Simulation summary

Li3Si [#221] by MACE-MPA-0 (machine-learned potential) -> formation energy -0.10 eV/atom
sphalerite-type CdSe by GW (G0W0@PBE) -> computed band gap E_g 1.27 eV; vs observed: band gap 1.7 eV (sphalerite, 300 K, direct)
LaGa2 [#191], with the lattice vectors of YGa2 by revPBE -> computed band gap E_g 0.00 eV; vs observed: unstrained LaGa2 (P6/mmm): band gap 0 eV (a metal, no gap)
zinc-blende AlAs, +2% (111) biaxial strain, out-of-plane dimension fixed by PBEsol -> computed band gap E_g 1.30 eV; vs observed: unstrained AlAs (F-43m): band gap 2.17 eV (indirect, approximate)
B1 NaCl, +1.5% (001) biaxial strain, out-of-plane dimension fixed by GW (G0W0@PBE) -> computed lowest direct bandgap 7.965 eV; vs observed: unstrained NaCl (Fm-3m): band gap 8.77 eV (direct)
TaW2 [#164] by r2SCAN -> room-temperature resistivity 4.3 uOhm cm
Ti4CN3 [Pm-3m] by r2SCAN (remark: doubtful: it includes the strain energy of another functional's geometry) -> formation energy -1.75 eV/atom
rock-salt LiCl [Fm-3m], at 2 GPa by PBEsol -> computed band gap E_g 6.62 eV; vs observed: LiCl (NaCl structure, Fm-3m) at ambient pressure: band gap 9.4 eV